{"formula": "cubic SrGeF6", "sg": "Fm-3m, #225", "xc": "SCAN+rVV10", "volume [Å^3/atom]": 18}